Computed values

Q: What does transition-state theory on optB88-vdW//r2SCAN+rVV10 give for the reaction O-[C3H9Si]* + HfCl4 → O-HfCl3* + [C3H9Si]Cl at a full inhibitor layer of (dimethylamino)trimethylsilane (bound by SiMe3(NMe2) + H* → SiC3H9* + C2H7N; 2.8 per nm²) on amorphous SiO$_{2}$ surface bearing 4.1 OH groups per nm² (1.45 nm² cell, gas at 10 Pa) (remark: not checked against measurements; one patch of a glass that a learned potential made; the slab has a lower form; with estimated vibrations)?
A: The log10(k/s⁻¹) from the adsorbed state at 250 °C is -2.4.

Q: What does transition-state theory on HSE06-D3(BJ)//r2SCAN+rVV10 give for the reaction N-H* + HfCp(NMe2)3 → N-Hf(C5H5)(NMe2)2* + HNMe2 (HfCp(NMe2)3 = (cyclopentadienyl)tris(dimethylamido)hafnium) at a full inhibitor layer of benzenethiol (bound by PhSH + NH2* → C6H5S* + NH3; 3.4 per nm²) on a-Si$_{3}$N$_{4}$ surface bearing 4.3 NH$_{2}$ groups and 4.3 NH groups per nm² (1.16 nm² cell, gas at 10 Pa) (remark: not checked against measurements; from a constrained structure, not a true saddle; its edge-sharing tetrahedra may be unusually reactive; one patch of a glass that a learned potential made; the slab has a lower form; with estimated vibrations)?
A: The log10(k/s⁻¹) from the adsorbed state at 250 °C is -58.0.